DFT results

When CuGa2SiN4 (P-6m2, hexagonal) is calculated with TPSS (remark: doubtful), the density of states within about 0.4 eV of the Fermi energy is 0.173 states/eV per atom.
We ran r2SCAN on Fe3Co2Al (P4/mmm, tetragonal) and found that its magnetic moment per atom is 1.9 μB/atom.
We ran PET-OMAD-S (machine-learned potential) on Zn3SeTe2 (P3m1, trigonal) and found that its softest optical mode frequency at q = 0 (negative if unstable) is 38.25 cm^-1.
We ran SevenNet-l3i5 (machine-learned potential) on HfZrTiGeO8 (I-4, tetragonal) and found that its VRH shear modulus G is 40.80 GPa, its Hill Young's modulus E_H is 114.8 GPa, its elastic constant C11 is 355.5 GPa, its elastic constant C12 is 181.9 GPa, its elastic constant C13 is 130.3 GPa and its elastic constant C33 is 276.6 GPa.
When the (110) surface of beta-Mn2V2O7 (C2/m) (10.2 Å film) is calculated with PBE+U (remark: doubtful: it includes the strain energy of another functional's geometry), the surface energy γ is 0.5 J m⁻².
When Hf at the Ti position in TiNbCN (R3m, rhombohedral) (1/7 substitution) is calculated with PBEsol (remark: doubtful), the ΔE_sub is 0.1 eV.
We ran PBE on a neutral Ga vacancy in Be3Ga (P-6m2) (48-atom cell) and found that its density of states within about 0.4 eV of the Fermi energy is 0.223 states/eV per atom.
We ran rVV10 on a neutral Mo monovacancy in rhombohedral MoSe2 (36-atom supercell) and found that its average outward displacement of the defect's nearest neighbors is -0.023 angstrom and its maximum change in position of a host atom is 0.043 angstrom.
When ordered Mg0.6Zn0.4O(001) surface (Immm, orthorhombic) (22.5-Å-thick slab) is calculated with r2SCAN, the theoretical band gap is 1.9 eV.
When chalcopyrite-type ZnSnSb2(110) surface (9.0-Å-thick slab) is calculated with PBE, the valence band maximum below the vacuum level is 4.5 eV.
When CoF3(10-10) surface (R-3c, rhombohedral) (4.4-Å-thick slab) is calculated with PBE+U (remark: not the ground state), the max. atomic spin moment m_s is 3.197 μ_B.
When a neutral N interstitial in ZrTiN2 (R-3m) (28-atom cell, from the pure elements) is calculated with PBE, the ΔE_f is 3.7 eV.
We ran PBE on Bi3SbSeTe5(010) surface (Cm, monoclinic) (4.3-Å-thick slab) and found that its surface energy γ is 0.2 J m⁻².
We ran HSE06@PBE on an atomically thin sheet of ε-InSe (layer count 1) and found that its valence band maximum below the vacuum level is 6.4 eV.
When an atomically thin sheet of Bi2Sb2SeTe5 (C2/m, monoclinic) (layer count 1) is calculated with HSE06@PBE, the valence band maximum below the vacuum level is 5.3 eV.
We ran PBE on a (10-10) slab of TiMoN2 (thickness ≈ 7 Å, C substituted for the outermost N) and found that its electron work function is 4.4 eV.